Simulation summary

Q: What does CAM-B3LYP+SOC give for NaLuTe2 (R-3m)?
A: The calculated band gap is 4.24 eV.

Task: estimate the optB88-vdW result for C10H18Br2N4S2Sn (P-1) (uniaxially strained by +1.2% along [010]) (remark: doubtful: the cells may differ in a second way, such as a distortion that only some of them made, so their differences needn't come from the stated change).
Answer: mean electron mass 3.91 m_e

Q: What does PET-OMat-S (machine-learned potential) give for Ta3Pd (Cmmm)?
A: The lowest optical phonon at the zone centre (negative if imaginary) is 50.13 cm⁻¹.

Task: estimate the PET-OMat-S (machine-learned potential) result for Sr3Cd2SnGe (Imm2) (remark: without LO-TO splitting).
Answer: top optical phonon 158 cm-1

Task: estimate the HSE06+D3(BJ) result for C20H14N2S6 (P2_1/c) (under 1.5 GPa) (remark: without LO-TO splitting).
Answer: top optical phonon 3235 cm-1

Task: estimate the SCAN+rVV10 result for K2LaYO4 (P2/m).
Answer: onset of strong absorption (10 per μm) 4.825 eV, reflectance at 589 nm 10.03 %, refractive index at 589 nm 1.927, extinction coefficient at 589 nm 0.000, refractive index at 193 nm 2.261 and extinction coefficient at 193 nm 0.613

Task: estimate the DFT (r2SCAN) result for Ti4IrNiAl6 (Imm2).
Answer: density 5.603 g/cm³, mean distance to the nearest neighbour 2.718 Å, lattice constant a 3.861 Å, lattice constant b 3.880 Å, lattice constant c 23.91 Å and mean distance from the Ir site to its 12 nearest neighbours 2.759 Å

Task: estimate the r2SCANh result for SrTa2O6 (P-31m) (+2.4% biaxial strain in the (10-10) plane).
Answer: calculated smallest direct gap 5.796 eV
As measured, unstrained SrTa2O6 (orthorhombic, Pnma) has a band gap of 4.4 eV.

Task: estimate the PET-OMAD-S (machine-learned potential) result for Ta2Nb4As3N3 (Cm).
Answer: energy of formation -0.72 eV/atom

Q: What does hybrid DFT (HSE06) give for TiZrVTe6 (Cm)?
A: The calculated band gap is 0.00 eV.

Q: What does r2SCAN+rVV10 give for KNa4Cl5 (Immm)?
A: The calculated smallest direct gap is 5.622 eV.

Task: estimate the DFT (LDA) result for Ru3Si2B2 (Cmmm).
Answer: density of states within about 0.2 eV of the Fermi level 0.317 states/eV per atom

Task: estimate the DFT (r2SCAN) result for Ba2TlNbO6 (R-3) (+1.6% axial strain along [0001] at fixed cross-section).
Answer: calculated band gap 2.55 eV

Q: What does DFT (PBEsol) give for PtPd2Zn6 (C2/m) (-1.5% biaxial strain in the (001) plane)?
A: The density of states within about 0.2 eV of the Fermi level is 0.261 states/eV per atom, the energy relative to the unstrained cell is 2.005 meV/atom and the mean in-plane stress, positive in tension is -1.619 GPa.

Q: What does hybrid DFT (HSE06) give for ZrRuCoIn (F-43m)?
A: The volume is 15.8 Å³/atom.

Task: estimate the HSE06+D3 result for C10H6Al2F4N4 (C2/m).
Answer: density 1.653 g/cm³, mean distance to the nearest neighbour 1.284 Å, lattice constant a 11.26 Å, lattice constant b 9.643 Å, lattice constant c 5.837 Å and β of the conventional cell 98.34 °